Zn2SnO4 (P4122) containing 7.7×10²⁰ cm⁻³ substitutional Ce on Zn sites (3.12% site fraction), neutral dopants periodically arranged on sites with 4-fold oxygen coordination, undoped lattice constants from r2SCAN, SOC omitted by LAK on r2SCAN geometries (remark: not checked against measurements; the relaxation didn't fully converge) -> mean energy of the lowest majority-spin Ce f level in the conduction band (above the valence band edge) 2.94 eV, bottom of the lowest majority-spin Ce f level in the conduction band (above the valence band edge) 2.94 eV, top of the lowest majority-spin Ce f level in the conduction band (above the valence band edge) 2.94 eV, filling of the lowest majority-spin Ce f level in the conduction band 100 %, share on Ce of the lowest majority-spin Ce f level in the conduction band 98 %